DFT results

Q: What does MACE-MPA-0 (machine-learned potential) give for Y₂LuAlO (P4/mmm) (remark: doubtful: the cell and its end members may not have kept one structure)?
A: The energy of mixing from Y3AlO and Lu3AlO in the Pm-3m structure is 2.806 meV/atom.